gaseous tert-butanethiol (tBuSH), S atom (bonded to H and C), gas phase, single molecule
functional: CCSD(T) with a fixed core hole on r2SCAN+rVV10 geometries
XPS chemical shift of S 2p3/2 vs. S bonded to 2 H in H2S(g): -1.31 eV

gaseous NbI, name: niobium monoiodide
functional: binary-encounter-Bethe (BEB) theory on G0W0 levels//ωB97X-D3(BJ)
remark: not checked against measurements
ionization rate constant K_iz for Maxwellian electrons at T_e = 2 eV: 1.8e-15 m³/s
ionization rate constant K_iz for Maxwellian electrons at T_e = 3 eV: 9.5e-15 m³/s
ionization rate constant K_iz for Maxwellian electrons at T_e = 5 eV: 4.1e-14 m³/s
ionization rate constant K_iz for Maxwellian electrons at T_e = 10 eV: 1.4e-13 m³/s

alpha-quartz SiO2 in P3221, interstitial Cr, in the growth that favours it most, with chemical potentials relative to the elements of 0 eV for Cr
functional: r2SCAN with HSE06 band edges
remark: a lower state may be missing; the guest may have taken a host atom's site; not checked against measurements
formation energy (charge -2, Fermi level at VBM): 18.49 eV

sapphire (Al2O3), oxygen–lanthanum defect pair (O_i–La_Al), charge -1, spin 1/2, about C1 symmetry, nucleus: La with 10 O at 2.16 to 2.97 Å, part of the defect, 2.44 Å from the atom with the most spin
functional: HSE06 hybrid DFT
remark: this charge is never the stable one; the isotropic part lacks core polarization
smallest-magnitude principal value of the ¹³⁹La hyperfine tensor: 5.73 MHz
intermediate-magnitude principal value of the ¹³⁹La hyperfine tensor: -6.48 MHz
principal ¹³⁹La hyperfine coupling of largest magnitude: -6.91 MHz